First-principles data

anatase TiO₂ co-doped with 1 Bi and 1 Ta on Ti sites per 16 formula units (most stable of the configurations tested, unstressed, P1 space group, axes in the ideal anatase setting with a ≤ b) was studied in LDA (remark: the same calculation in r2SCAN+rVV10 missed its lab check; the cell is polar, so this may be a frozen ferroelectric's response), where its soft-mode frequency along the a axis equals 251 cm⁻¹, its soft-mode frequency along the b axis equals 41 cm⁻¹, its soft TO mode frequency for E ∥ c equals 306 cm⁻¹, its soft-mode share of the a-axis lattice permittivity equals 0.14, its soft-mode dielectric strength normalised to the sum over all polar phonons (E ∥ b) equals 0.17 and its relative weight of the soft mode in the phonon part of the permittivity (E ∥ c) equals 0.24.
Within PBEsol, Ruddlesden-Popper Sr5Ti4O13 with 2 Ca for Sr in 2 formula units (lowest arrangement found, stress-free, space group Cc, the ideal Ruddlesden-Popper cell's axes a ≤ b) (remark: the same calculation in r2SCAN+rVV10 missed its lab check; the cell is polar, so this may be a frozen ferroelectric's response) is found to have a soft-mode frequency along the a axis of 40 cm⁻¹, a soft-mode frequency along the b axis of 40 cm⁻¹, a soft TO mode frequency for E ∥ c of 169 cm⁻¹, a soft-mode share of the a-axis lattice permittivity of 0.45, a soft-mode dielectric strength normalised to the sum over all polar phonons (E ∥ b) of 0.45 and a relative weight of the soft mode in the phonon part of the permittivity (E ∥ c) of 0.11.
anatase-phase TiO₂ with 1 Ti replaced by In and 1 O replaced by F in a cell of 16 formula units (most stable configuration found, fully relaxed cell, orthorhombic Pmm2, parent anatase axes with a ≤ b) was studied in LDA (remark: the same calculation in r2SCAN+rVV10 missed its lab check), where its soft-mode frequency along the a axis equals 248 cm⁻¹, its soft-mode frequency along the b axis equals 91 cm⁻¹, its soft TO mode frequency for E ∥ c equals 299 cm⁻¹, its soft-mode share of the a-axis lattice permittivity equals 0.56, its soft-mode dielectric strength normalised to the sum over all polar phonons (E ∥ b) equals 0.11 and its relative weight of the soft mode in the phonon part of the permittivity (E ∥ c) equals 0.11.
Be-doped rock-salt SrO (2 Be replacing Sr in 16 formula units) (single SQS cell, stress σ = 0, SG P1̄, pseudocubic setting with a ≤ b ≤ c) was studied in LDA (remark: the same calculation in r2SCAN+rVV10 missed its lab check), where its soft-mode frequency along the a axis equals 218 cm⁻¹, its soft-mode frequency along the b axis equals 184 cm⁻¹, its soft TO mode frequency for E ∥ c equals 215 cm⁻¹, its soft-mode share of the a-axis lattice permittivity equals 0.21, its soft-mode dielectric strength normalised to the sum over all polar phonons (E ∥ b) equals 0.15 and its relative weight of the soft mode in the phonon part of the permittivity (E ∥ c) equals 0.18.